Formula	Symmetry	Theory	Mean atomic volume [A^3/atom]
Hg<sub>2</sub>STe	R3m, no. 160	Stillinger-Weber (force field)	29.0